Computed values

OH⁻-induced splitting of the Ti–O bond in a water-solvated titanium silicate cluster (Ti(OSiH<sub>3</sub>)<sub>2</sub>(OH)-OSiH<sub>3</sub>), 3 additional explicit water molecules, 1 M etchant, hydrolysis
functional: r2SCAN-D4/SMD//B3LYP-D4
remark: this method missed its lab check; the change with temperature is unreliable; the metal has fewer neighbors than in many solids, so may react far more easily than its film; the metal may hold too few waters; ωB97M-V's barriers on metals are below measured ones; forms with a further bridge, which can be much lower, were left out
log10 of the Eyring rate constant per bond (s⁻¹) at 80 °C and 1 M etchant: 8.6